First-principles data

* gaseous NiHCl, name: chlorohydridonickel: B2GP-PLYP-D3(BJ)//ωB97X-D3(BJ) (remark: not checked against measurements) vertical IE 11.19 eV, AIE (cation rearranges) 7.77 eV, vertical EA 2.74 eV, adiabatic electron affinity 2.95 eV, VDE of the anion 2.98 eV
* gaseous ZnEt(nBu), name: butyl(ethyl)zinc: r2SCAN-D4//ωB97X-D3(BJ) (remark: this method's mean absolute error is over its lab check's limit) vertical IE 8.18 eV